According to ωB97M-V//ωB97X-D3(BJ), gaseous YCl2(OEt) (name: dichloro(ethoxo)yttrium) has a Y 5s share of the extra electron's orbital in the relaxed anion of 46 %, a Y 4d share of the extra electron's orbital in the relaxed anion of 27 %, a share of the extra electron's orbital in the relaxed anion that lies outside the free atoms' occupied shells of 25 % and a root-mean-square radius of the extra electron's orbital in the relaxed anion of 2.3 Å.